Simulation summary

Within HSE06, the Ge-S pair (Ge_Al–S_N) in wurtzite AlN (charge -1, spin 1/2, about Cs symmetry, nucleus: N with 4 Al at 1.86 to 1.91 Å, 3.16 Å from the atom with the most spin) is found to have a principal ¹⁴N hyperfine value (smallest in size) of 17.3 MHz, a principal ¹⁴N hyperfine value (middle in size) of 17.4 MHz, a principal ¹⁴N hyperfine value (largest in size) of 21.9 MHz and a core-polarization part of the isotropic ¹⁴N hyperfine coupling of -1.11 MHz.